First-principles data

| Formula | System | Functional | Remark | Activation barrier relative to the adsorbed state [eV] | TS energy relative to separated reactants [eV] | Energy barrier for the back reaction [eV] |
|---|---|---|---|---|---|---|
| amorphous SiO₂ surface bearing 4.1 OH per square nanometre | etch step (*O)3Si(OH) + H2O(g) → (*O)2Si(OH)2 + *OH (H2O breaking the Si-O back bond), at one SiO₄ unit with initial-state Si–O distances of 1.59, 1.61, 1.64 and 1.65 Å, lateral cell area 1.45 nm² | ωB97M-V//r²SCAN+rVV10 | r2SCAN+rVV10 missed its lab check on barriers; a higher saddle may lie on the way; one patch of a glass that a learned potential made; one site of one small amorphous model; the surface is metastable, as it has a lower form | 1.58 | 0.92 | 1.98 |